{"formula": "Ge7C", "sg": "Cm, No. 8", "case": "constrained to the Si7C lattice", "xc": "DFT (PBEsol)", "density of states N(E) averaged over approximately E_F ± 0.2 eV [states/eV per atom]": 0.114}